DFT results

Li4Mn3FeO8 (R-3m, #166)
functional: r²SCAN+U
hole mass (in the ab plane): 2.8 m_e
hole mass (along c): 1.1 m_e

C32H32N2 (P-1, #2)
functional: r²SCAN+rVV10
hole mass (at 9° from b): 2.9 m_e
hole mass (at 9° from the normal to the ab plane): 17 m_e

LiNH2SO3 (Pca21)
functional: r²SCAN
hole mass (along a): 19 m_e
hole mass (along b): 27 m_e
hole mass (along c): 37 m_e

Na3PrI6 (C2, #5)
functional: r²SCAN+rVV10
hole mass (at 2° from the normal to the ab plane): 0.89 m_e
hole mass (at 2° from a): 2.4 m_e
hole mass (along b): 3.3 m_e

K5PdAuO2 (P4/mmm)
functional: r²SCAN+rVV10
hole mass (in the ab plane): 12 m_e
hole mass (along c): 7.2 m_e

ThH2Cl2 (R-3m, #166)
functional: r²SCAN+rVV10
hole mass (in the ab plane): 0.85 m_e
hole mass (along c): 8.7 m_e

CaZnP14 (Pnma, #62)
functional: r²SCAN
hole mass (along b): 1.6 m_e
hole mass (along a): 2.4 m_e
hole mass (along c): 2.9 m_e

KGdP4O12 (C2/c, #15)
functional: r²SCAN
hole mass (at 3° from c): 2.9 m_e
hole mass (at 3° from the normal to the bc plane): 40 m_e

Ag2ZrSe2S (C2/m, #12)
functional: r²SCAN
hole mass (along b): 0.47 m_e
hole mass (at 22° from [101]): 1.7 m_e
hole mass (at 28° from [10−1]): 7.3 m_e

CsLiReBr6 (P-31c, #163)
functional: r²SCAN+rVV10
hole mass (in the ab plane): 6.4 m_e
hole mass (along c): 17 m_e

Rb3Ho2YS6 (C2/m)
functional: r²SCAN+rVV10
hole mass (along b): 0.65 m_e
hole mass (along a): 0.65 m_e
hole mass (normal to the ab plane): 4.5 m_e

Sc7BCl12 (R3, #146)
functional: r²SCAN
hole mass (in the ab plane): 10 m_e
hole mass (along c): 7.3 m_e

Na2NpTe3 (C2/m, #12)
functional: r²SCAN+rVV10
hole mass (at 8° from [101]): 2.9 m_e
hole mass (along b): 6.5 m_e
hole mass (at 7° from [10−1]): 7.9 m_e

MnScInS3 (Pnma)
functional: r²SCAN
hole mass (along a): 1.4 m_e
hole mass (along b): 2.4 m_e
hole mass (along c): 2.7 m_e

NaCa2GaCl6 (R3)
functional: r²SCAN+rVV10
hole mass (in the ab plane): 7.8 m_e
hole mass (along c): 3.2 m_e

ZnSnTeO6 (P321, #150)
functional: r²SCAN
hole mass (in the ab plane): 8.5 m_e
hole mass (along c): 3.0 m_e